Computed values

DFT-PBEsol run on α-cristobalite SiO₂(101) surface with 4.9 single silanol groups per nm², band of the C-C stretch of CH3 bonded to C (mixed with the rock of CH3 bonded to C; the lower in wavenumber of 2 such; 4 modes per cell) at the reacting site after the step O-H* + Hf(NEt2)4 → O-Hf(NEt2)3* + HNEt2, cell area 1.6 nm² (remark: such values missed their lab check in r2SCAN+rVV10; the product may have lower forms) finished: intensity-weighted centroid of the harmonic frequencies = 896 cm⁻¹